Q: What does r2SCAN+rVV10 give for polar orthorhombic (Pca21) Hf0.5Zr0.5O2 with La on 6.25% of the cation sites and compensating vacancies on 1.56% of the O sites ((001) film at -3% biaxial strain, one quasi-random Hf15Zr15La2O63 cell, single domain, axis 1 the long one and 3 along the polarization as counted from fluorite) (remark: not checked against measurements)?
A: The C11 is 425 GPa, the C22 is 357 GPa, the C33 is 396 GPa, the C23 is 155 GPa, the C13 is 152 GPa and the C12 is 192 GPa.